First-principles data

Calculations on Y6Ga2N (#225) with r²SCAN yield a volume of 24.0 Å³/atom.

With r2SCAN+SOC, we obtain for TaO2 (#88) (shear strain of +3% between the [110] and [001] directions) a directionally averaged hole effective mass (harmonic mean) of 2.555 m₀, a strain energy E_s of 3.382 meV/atom and a shearing stress of 3.087 GPa.

With SevenNet-l3i5 (machine-learned potential), we obtain for Ba7Bi3S2 (#139) a lowest zone-center optical phonon frequency (negative if imaginary) of 20.19 cm⁻¹.

Calculations on Ca2GeS4 (P21/m) (+1.2% uniaxial strain along [001]) with HSE06 yield a volume of 23.3 Å³/atom.

Calculations on Ba4SnGe3O12 (#1) (+2% isotropic strain within the (001) plane) with PBEsol yield a volume of 17.4 Å³/atom.

Calculations on La3Mg5ScGa6 (#22) with PBEsol yield a volume of 22.6 Å³/atom.

With LDA, we obtain for Be3HgSe4 (P-43m) a ΔE_f of -0.59 eV atom⁻¹.

With LDA, we obtain for ordered Ba0.5Ca0.5Si2 (#191) a theoretical bandgap of 0.00 eV.